LDA gives Cr1 Rb1 Se2 (R3̄m) (magnetic configuration: parallel) a computed band gap of 0.79 eV. WC gives Cu1 Ir2 Zr3 (Cmmm) a computed band gap of 0.00 eV.